First-principles data

## anatase TiO2 with 2 La for Ti and 2 Cl for O in 8 formula units, lowest arrangement found, stress-free, space group P-1, the ideal anatase cell's axes a ≤ b
PBEsol on r2SCAN+rVV10 geometries results
remark: not checked against measurements; the anatase cell is probably only metastable; the anatase cell is partly reconstructed
average BEC of O along a: -2.69 e
bb component of the Born effective charge tensor averaged over O sites: -2.32 e
average Born effective charge of O along the c axis: -2.48 e
average BEC of Cl along a: -1.06 e
bb component of the Born effective charge tensor averaged over Cl sites: -1.73 e
average Born effective charge of Cl along the c axis: -1.21 e

## reaction tmm* → CH2C(CH)CH2* + H* on Si-terminated tetragonal WSi2(112), tmm: trimethylenemethane
RPBE//rev-vdW-DF2 results
intrinsic activation energy of the surface step, from the adsorbed reactant: 1.46 eV

## gaseous Co(EtCp)2, name: bis(ethylcyclopentadienyl)cobalt
ωB97M-V without VV10//ωB97X-D3(BJ) results
dipole moment μ: 0.52 D

## RP-structured Sr₂TiO₄, (001)-oriented film under -1% biaxial strain, space group I4/mmm, axes of the ideal Ruddlesden-Popper cell with a ≤ b, single domain, 0 K, constant strain
r2SCAN+rVV10 with PBEsol's Born charges and ε∞ results
remark: this method missed its lab check
directionally averaged static relative permittivity εr: 40.8
static dielectric constant εs normal to the film plane: 20.1
static dielectric tensor component εaa: 51.2
b-axis static k value: 51.2
εc(0): 20.1

## Ti [No. 194], bound vacancy–fluorine pair, vacancies in thermal equilibrium, HF and H₂ partial pressures of 1 bar each, neglecting compound formation
r2SCAN+rVV10 on rescaled r2SCAN geometries results
remark: not checked against measurements
log₁₀ solubility of F (F/host atomic ratio) at 100 °C: -10.3
log₁₀ solubility of F (F/host atomic ratio) at 400 °C: -7.4
log₁₀ solubility of F (F/host atomic ratio) at 800 °C: -6.0

## unimolecular gas-phase decomposition of the rearranged SnOBr monocation to SnBr⁺ + O
ωB97M-V//ωB97X-D3(BJ) results
remark: not checked against measurements
dissociation energy D_0: 2.19 eV

## clean Si0.5Ge0.5(001)-2×1, band of the Si-H stretch of SiH bonded to two Ge and Si (one mode per cell) at the reacting site after the step SiH4(g) → SiH3* + H* (at the two atoms of one dimer (bare Si and bare Si)), 2.5 nm² cell
rev-vdW-DF2 results
remark: the product may have lower forms
mean bond length ⟨r⟩ of the stretching bonds: 1.507 Å

## SiC [No. 216], phosphorus at a substitutional silicon site at the extrinsic stacking fault on the (111) plane, q = +1
DFT (r2SCAN) results
Bader charge on P at the site closest to the fault plane: 2.52 e
nearest-neighbour distance of P at the site closest to the fault plane: 1.821 Å
QTAIM charge of P at a site remote from the fault: 2.50 e
distance between P and its closest neighboring atom, far from the fault: 1.823 Å

## non-crystalline In–Ga–Zn oxide with [In]:[Ga]:[Zn] = 2:1:2, O atom (bonded to 1 In, 1 Ga and 1 Zn; 2.89 Å from the defect) at an O vacancy (charge 0; the missing O was bonded to 1 In, 1 Ga and 1 Zn; nearest metals Zn at 1.7 Å, In at 1.8 Å, Ga at 2.4 Å, Zn at 2.9 Å and In at 3.2 Å)
DFT (r2SCAN) results
remark: not checked against measurements; a learned potential made the glass; with the core hole its sign may differ
initial-state oxygen 1s core-electron binding energy minus its mean value in the film without defects: 0.04 eV
ΔEB(O 1s, initial state) with respect to the same site in the defect-free cell: 0.20 eV

## Langmuir–Hinshelwood step Al(CH₃)₃Cl* + Rh(PF₃)₂* → Rh(CH₃)(PF₃)₂* + Al(CH₃)₂Cl* on Rh(111)
optB88-vdW//rev-vdW-DF2 results
remark: this method puts whole depositions too far uphill; a pose with a barely broken bond is lower
surface reaction energy ΔE, each adsorbate in its own cell: -1.07 eV

## InGaZnO₄ (amorphous), O atom (bonded to 3 In and 1 Zn; 3.93 Å from the defect) at an O vacancy holding two H (charge +2; as one H on metal and a hydroxyl; the missing O was bonded to 2 Ga and 1 Zn; nearest metals Ga at 1.8 Å, Ga at 1.9 Å, Zn at 2.5 Å, Zn at 3.9 Å and Ga at 3.9 Å)
DFT (r2SCAN) results
remark: not checked against measurements; a learned potential made the glass; without the cell's charged background, about 0.2 eV higher per unit of positive charge; with the core hole its sign may differ
initial-state oxygen 1s core-electron binding energy minus its mean value in the film without defects: -0.17 eV
ΔEB(O 1s, initial state) with respect to the same site in the defect-free cell: -0.04 eV

## indium zinc oxide (amorphous, 1 In per 2 Zn), Zn atom (bonded to 4 O; 3.87 Å from the defect) at an O vacancy holding one H (charge -1; as H on metal; the missing O was bonded to 2 In and 2 Zn; nearest metals Zn at 1.9 Å, Zn at 2.0 Å, In at 2.2 Å, In at 2.4 Å and Zn at 3.3 Å)
LAK on r2SCAN geometries results
remark: such values missed their lab check; a learned potential made the glass; it may ionize in a larger cell; metals trap two of the electrons, and in HSE06 such forms are almost never as stable as charge +1
⁶⁷Zn quadrupole coupling constant (C_Q): 19.1 MHz

## ZrPtAl [P-62c], r2SCAN structure
LAK results
ballistic conductance per unit area across the (0001) plane: 0.457 ×10¹⁵ S/m²
ballistic conductance per unit area across the (10-10) plane: 0.210 ×10¹⁵ S/m²
ballistic conductance per unit area across the (11-20) plane: 0.214 ×10¹⁵ S/m²
ballistic conductance per unit area across the (10-11) plane: 0.336 ×10¹⁵ S/m²

## gas-phase reaction CoCp(chd) → CoCp + chd, chd: 1,3-cyclohexadiene
a collision-limit estimate on ωB97M-V//PBE0-D3(BJ) results
remark: not checked against measurements; unsure, as CCSD(T) disagrees
maximum possible log10 k∞ at 200 °C, k∞ in s⁻¹: -4.1
maximum possible log10 k∞ at 300 °C, k∞ in s⁻¹: 0.1
maximum possible log10 k∞ at 400 °C, k∞ in s⁻¹: 3.1

## gas-phase reaction BH2(OEt) → BH3 + MeCHO
ωB97M(2)//PBE0-D3(BJ) results
remark: not checked against measurements
enthalpy of reaction at 298 K: 217.2 kJ mol⁻¹

## the reaction Al(CH3)3* + MoCl5* → Al(CH3)3Cl* + MoCl4* on Mo(110)
optB88-vdW//rev-vdW-DF2 results
remark: this method puts whole depositions too far uphill; a pose with a barely broken bond is lower
surface reaction energy ΔE, each adsorbate in its own cell: -0.38 eV

## Si transfer from adsorbed SiCH₂CHCH₂ to the Co/Si-terminated CoSi(100) surface to give CH₂CHCH₂* and Si*
optB88-vdW//rev-vdW-DF2 results
remark: the same calculation in rev-vdW-DF2 missed its lab check
intrinsic activation energy of the surface step, from the adsorbed reactant: 0.87 eV

## gaseous carbonyl fluoride (COF2), F atom (bonded to C; one of 2 alike), in the isolated-molecule limit
r2SCAN on r2SCAN+rVV10 geometries results
ground-state partial charge on F from Bader analysis: -0.64 e
final-state partial charge on F from Bader analysis, including the charge of the core hole: 0.09 e

## the gas-phase dissociative ionization e⁻ + InCl2I → InCl2⁺ + I + 2 e⁻
B2GP-PLYP-D3(BJ)//ωB97X-D3(BJ) results
remark: not checked against measurements
thermochemical reaction threshold ΔE(0 K): 10.77 eV

## ZrO₂:Sc (6.25 cat%) in the monoclinic P21/c phase with compensating V_O on 1.56% of sites, coherent with the (111) plane of the polar phase at +2% biaxial strain, in its own most stable orientation, one SQS supercell (Zr₃₀Sc₂O₆₃)
r2SCAN+rVV10 results
cell volume divided by the number of cation sites: 33.97 Å3
σ∥ (mean in-plane stress, tensile positive): -1.6 GPa

## aqueous cleavage of the Si-N bond of SiF3-NHSiH3 (a cluster model of silicon nitride) by water (helped by NH4⁺), microsolvated by 3 extra waters, 1 mol/L etchant, associative route
r2SCAN-D4/SMD//B3LYP-D4 results
remark: this method missed its lab check
ΔGRC relative to isolated reactants (T = 25 °C): 23.8 kJ mol⁻¹
activation free energy from the separated reactants to the first transition state (Si–O bond formation) at 25 °C: 29.8 kJ mol⁻¹
G(first intermediate, adduct) − G(separated reactants) at 25 °C: 11.0 kJ mol⁻¹
second-intermediate free energy referenced to the free reactants (adduct, 25 °C): 17.6 kJ mol⁻¹
relative free energy ΔG of the adduct INT3 at 25 °C with the separated reactants as reference: -17.2 kJ mol⁻¹
free energy of the product complex with respect to the isolated reactants at 25 °C: -47.3 kJ mol⁻¹

## Al [Fm-3m], Mg on Al's site at the 1/2⟨110⟩ 60° dislocation, Burgers vector 1/2⟨110⟩, line along ⟨110⟩, glide plane (111), one defect per 8.5 Å of line
DFT (PBEsol) results
shortest bond length of Mg at the dislocation core: 2.8 Å
Löwdin Q(Mg), core site: 1.46 e
lowest-energy site to core center distance: 2.8 Å
excess Voronoi volume of the lowest-energy site, evaluated in the undecorated dislocation core: 8.2 %

## scission of surface-bound CHC into surface-bound CH and a carbon adatom on the Ni/Si termination of NiSi(111)
r2SCAN+rVV10//rev-vdW-DF2 results
remark: the same calculation in rev-vdW-DF2 missed its lab check; the saddle has no imaginary mode on a rigid slab; the surface itself rearranges; the barrier may be too low, as DFT didn't follow the whole path
intrinsic activation energy of the surface step, from the adsorbed reactant: 1.56 eV

## HfZrO₄ [No. 7], vacancy–H defect pair (V_O–Hᵢ), polar orthorhombic phase, Hf and Zr in alternate (001) planes, charge -1, on the O site with 2 Hf at 2.13 to 2.25 Å and 2 Zr at 2.13 to 2.26 Å, atom: O with 1 Hf at 2.10 Å and 2 Zr at 2.14 to 2.15 Å, 4.2 Å from the defect
PBEsol ΔSCF on r2SCAN geometries results
remark: such values missed their lab check
O 1s core-level shift relative to the same site in the perfect crystal: -0.40 eV
ΔEB(O 1s) relative to the perfect-crystal O site average: -0.62 eV

## gaseous n-C3F7OCH3, name: heptafluoropropyl methyl ether
ωB97M-V//ωB97X-D3(BJ) results
O 2p contribution to the orbital occupied by the extra electron in the fragmented anion: 60 %
C 2p contribution to the orbital occupied by the extra electron in the fragmented anion: 24 %
F 2p contribution to the orbital occupied by the extra electron in the fragmented anion: 10 %
root-mean-square (RMS) radius of the attached electron's orbital in the fragmented anion: 2.0 Å

## non-crystalline In–Ga–Zn oxide with [In]:[Ga]:[Zn] = 1:3:6, O atom (bonded to 2 In, 1 Ga and 1 Zn; 2.98 Å from the defect) at an O vacancy (charge 0; the missing O was bonded to 1 In, 2 Ga and 1 Zn; nearest metals Ga at 1.7 Å, Ga at 1.7 Å, Zn at 1.8 Å, In at 2.7 Å and Ga at 3.2 Å)
DFT (r2SCAN) results
remark: such values missed their lab check; a learned potential made the glass; the sign means little, as η is near 1
¹⁷O NMR quadrupolar coupling parameter C_Q: 2.45 MHz
asymmetry parameter η of the electric field gradient tensor: 0.98

## Ge(100)-(2×1), with one H on each dimer atom, etch step (*Ge)2(*GeH)GeH + H2(g) → (*Ge)(*GeH)GeH2 + *GeH (H2 breaking the Ge-Ge back bond), 1.28 nm² cell
r2SCAN+rVV10 results
remark: its k-points omit Γ, so the gap may be too wide
highest occupied level of the slab relative to the vacuum level before reaction: -4.93 eV
lowest unoccupied level of the slab relative to the vacuum level before reaction: -3.54 eV

## antipolar orthorhombic (Pbca) ZrO2 with Ce on 12.5% of the cation sites, with the dopants filling adjacent cation planes in turn, normal to the polar phase's c axis, no external stress, supercell composition Zr₂₈Ce₄O₆₄
DFT (LDA) results
min(apc, bpc, cpc): 5.049 Å
intermediate-length cell edge in the pseudocubic setting: 5.083 Å
long-axis lattice parameter of the pseudocubic cell: 5.238 Å

## elementary step SiHCl* + * → SiCl* + H* on Cu(111)
rev-vdW-DF2 results
remark: this method missed its lab check
intrinsic activation energy of the surface step, from the adsorbed reactant: 0.21 eV

## InAl7N8 [Cm], Mg on Al's site, an ordered alloy, on the 2a site with 4 N neighbours at a mean 1.91 Å
DD-RSH-CAM results
remark: this method missed its lab check on levels
spectral width of the emission at T = 300 K (e⁻ capture, initial q = 0): 0.55 eV

## Mg₂Ir₅SiB₂ [No. 127], structure optimized with r2SCAN
HSE06 + Boltzmann transport with a constant mean free path results
remark: not checked against measurements
orbital contribution to the transverse MR ratio (3-axis avg., B·λ = 100 T·nm): 3.6 %
orbital contribution to the transverse MR ratio (3-axis avg., B·λ = 1000 T·nm): 80 %
ordinary (orbital) longitudinal magnetoresistance averaged over three axes at a field–mean-free-path product of 100 T nm: 2.5 %
ordinary (orbital) longitudinal magnetoresistance averaged over three axes at a field–mean-free-path product of 1000 T nm: 43 %

## rock-salt AgF [Fm-3m], r2SCAN structure
r2SCAN + SOC + Boltzmann transport with a constant relaxation time results
remark: the same calculation in r2SCAN missed its lab check on Hall coefficients for a constant mean free path; its Fermi surface is small, so slight doping could change this greatly; it has a gap, or nearly one, in some functional, so may be no metal; the lattice has imaginary phonons at 295 K in one or more functionals
weak-field ordinary Hall coefficient at 295 K: -531 ×10⁻¹⁰ m³/C